First-principles data

LDA predicts that CsPbBr3 (space group R-3c) has a computed bandgap of 1.85 eV.
GGA-PBEsol predicts that CeAgCd₂ (space group P4₂/mmc, tetragonal) has a mean atomic volume of 22.7 Å³ per atom.
OFR2 gives Sc₂Ga₃ (space group Immm, orthorhombic) a DOS within ~0.2 eV of EF of 0.699 states/eV per atom.
GGA-PBEsol predicts that BaCuZn₂ (space group Cmcm, orthorhombic) (+2% isotropic strain within the (100) plane) (remark: doubtful: the average over energy may be far from the value at the Fermi level itself, and can even change the other way) has a DOS within ~0.2 eV of EF of 0.468 states/eV per atom.
GGA-PBEsol gives L12 PtNi₃ (space group Pm-3m, cubic) a magnetic moment of 0.62 μB per atom. When PtNi3 (Pm-3m) is measured, the saturation moment per atom is 0.38 μB (Cu3Au type (L1_2), ordered, annealed, ordered; extrapolated to 0 K).
HSE predicts that Ca₃NiVO₆ (space group R-3c, rhombohedral) (remark: doubtful) has a maximum site-projected spin moment of 1.674 Bohr magnetons.
GW (G₀W₀@r2SCAN) gives MgAgInTe₃ (space group Cm, monoclinic) (in the unit cell of MgAgGaTe₃) a computed minimum vertical band gap of 1.555 eV.
GGA-PBEsol gives Fe₆In₂N (space group Fm-3m, cubic) a formation enthalpy of 0.01 eV per atom.
HSE predicts that Pb3SnSe4 (space group C2/m) has a mean atomic volume of 28.8 Å³ per atom.
GGA-PBEsol predicts that TaRhNi₄ (space group F-43m, cubic) (under biaxial strain of +2% in the (111) plane, other dimensions fixed) has a DOS within ~0.2 eV of EF of 1.181 states/eV per atom, an elastic strain energy of 16.98 meV atom⁻¹ and a ⟨σ∥⟩ (tension positive) of 10.81 GPa.
r²SCAN predicts that RhCo3C (space group Pm-3m) has a magnetic moment of 1.31 μB per atom.
TM gives LaNiGe (space group P6₃/mmc, hexagonal) (remark: doubtful: it includes the strain energy of another functional's geometry) a formation enthalpy of -0.72 eV per atom.